Calculated properties

H$_{3}$O⁺-mediated Si–N hydrolysis in the SiN_x cluster model SiF$_{3}$-N(SiH$_{3}$)$_{2}$ in aqueous acid, extra explicit waters: 2, etchant: 1 M, mechanism: associative; B3LYP-D4/C-PCM (remark: this method missed its lab check; ωB97M-V's Si-N barriers are far below those from measured etch rates); Gibbs free energy increase at 25 °C between the two points that define the ωB97M-V barrier: 76.2 kJ mol⁻¹
aqueous reaction of OH⁻ with [Ga(OH)$_{3}$-OSi(OH)$_{3}$]⁻ (a cluster representing a silicate of Ga) that breaks the Ga–O bond, extra explicit H2O: 3, etchant: 1 mol/L, reaction type: hydrolysis; B3LYP-D4/C-PCM (remark: this method missed its lab check; continuum solvation is poor at so high a charge; the metal has fewer neighbors than in many solids, so may react far more easily than its film; the metal may hold too few waters; ωB97M-V's barriers on metals are below measured ones; forms with a further bridge, which can be much lower, were left out); Gibbs free energy increase at 25 °C between the two points that define the ωB97M-V barrier: 39.8 kJ mol⁻¹
aqueous oxidation of the Si-B bond of SiH2(OH)-BH3⁻ (a cluster model of boron-doped silicon) by H2O2 with HCl, one-step oxidation by 1 molar preassociated etchant with 3 added explicit waters; B3LYP-D4/C-PCM (remark: this method missed its lab check; another of the molecules may react from a side branch more easily; a lower path may exist); Gibbs free energy increase at 25 °C between the two points that define the ωB97M-V barrier: 95.8 kJ mol⁻¹
reaction of SiF$_{3}$-SiH$_{3}$ with H$_{2}$O$_{2}$/NH$_{3}$ in water (Si-Si bond oxidation, silicon cluster model), 3 extra explicit H2O, preassociated etchant at 1 mol/L, multistep oxidation; B3LYP-D4/C-PCM (remark: this method missed its lab check; a deeper minimum may come first, from which it would be higher); Gibbs free energy increase at 25 °C between the two points that define the ωB97M-V barrier: 22.8 kJ mol⁻¹
aqueous cleavage of the Si-O bond of Si(OH)-O at a corner of the cube Si8O12, whose other corners bear H (a cluster model of SiO2) by F⁻, extra explicit waters: 3, etchant: 1 M, mechanism: associative; B3LYP-D4/C-PCM (remark: this method missed its lab check); Gibbs free energy increase at 25 °C between the two points that define the ωB97M-V barrier: 70.2 kJ mol⁻¹
HF$_{2}$⁻ attack on a Si(OH)$_{2}$F-OSiH$_{3}$ cluster representing SiO$_{2}$ with Si–O bond rupture in aqueous medium, no extra explicit H2O, [etchant] = 1 M, associative mechanism; B3LYP-D4/C-PCM (remark: this method missed its lab check; with so few waters the barrier may be far off); Gibbs free energy increase at 25 °C between the two points that define the ωB97M-V barrier: 52.9 kJ mol⁻¹
water-only wet etch step on an oxidized Nb nitride surface (cluster NbO(OH)2-NHNbO(OH)2, Nb-N bond hydrolyzed), hydrolysis pathway, in pure water, 3 extra water molecules treated explicitly; B3LYP-D4/C-PCM (remark: this method missed its lab check; the metal has fewer neighbors than in many solids, so may react far more easily than its film; the metal may hold too few waters; ωB97M-V's barriers on metals are below measured ones; forms with a further bridge, which can be much lower, were left out); Gibbs free energy increase at 25 °C between the two points that define the ωB97M-V barrier: 22.6 kJ mol⁻¹
aqueous-phase reaction of HF plus HCl with the low-k SiCOH model cluster Si(CH$_{3}$)(OH)$_{2}$–OSi(OH)$_{3}$ that breaks the Si–O bond, 3 extra explicit H2O, [preassociated etchant] = 1 M, associative mechanism; B3LYP-D4/C-PCM (remark: this method missed its lab check); Gibbs free energy increase at 25 °C between the two points that define the ωB97M-V barrier: 38.7 kJ mol⁻¹
aqueous reaction between the OH⁻ anion and Si(SiH$_{3}$)$_{3}$-H (a cluster analogue of silicon) that breaks the Si–H bond, no extra explicit H2O, [etchant] = 1 M, associative mechanism; B3LYP-D4/C-PCM (remark: this method missed its lab check; with so few waters the barrier may be far off); Gibbs free energy increase at 25 °C between the two points that define the ωB97M-V barrier: 48.4 kJ mol⁻¹
oxidative attack of aqueous HO$_{2}$⁻ on the Si–Ge bond of the Si(GeH$_{3}$)$_{2}$F–GeH$_{3}$ cluster model of SiGe, extra explicit H2O: 3, etchant: 1 mol/L, reaction type: multistep oxidation; B3LYP-D4/C-PCM (remark: this method missed its lab check; another of the molecules may react from a side branch more easily; ωB97M-V's barriers for Ge and SiGe are far above those from measured etch rates); Gibbs free energy increase at 25 °C between the two points that define the ωB97M-V barrier: 13.7 kJ mol⁻¹
aqueous reaction of HF with B(OH)$_{2}$-OSi(OH)$_{3}$ (a model cluster for borosilicate glass) that breaks the B–O bond, extra explicit waters: 4, etchant: 1 M, mechanism: associative; B3LYP-D4/C-PCM (remark: this method missed its lab check); Gibbs free energy increase at 25 °C between the two points that define the ωB97M-V barrier: 40.9 kJ mol⁻¹
aqueous reaction of the HF$_{2}$⁻ ion with Hf(OSiH$_{3}$)$_{2}$(OH)–OSiH$_{3}$ (a molecular model of hafnium silicate) to cleave the Hf–O linkage, 3 additional explicit water molecules, 1 M etchant, pathway in which the metal first binds the incoming group; B3LYP-D4/C-PCM (remark: this method missed its lab check; the metal has fewer neighbors than in many solids, so may react far more easily than its film; the metal may hold too few waters; ωB97M-V's barriers on metals are below measured ones; forms with a further bridge, which can be much lower, were left out); Gibbs free energy increase at 25 °C between the two points that define the ωB97M-V barrier: 55.3 kJ mol⁻¹